DFT results

gallium nitride, Ti substituting for Ga (Ti_Ga), charge 0, spin 1/2, about Cs symmetry, nucleus: Ga with 4 N at 1.94 to 1.95 Å, 3.2 Å from the atom with the most spin, mean of 2 alike
functional: PBEsol on HSE06 geometries
remark: the sign means little, as η is near 1
quadrupole coupling eQVzz/h of ⁶⁹Ga: 1.20 MHz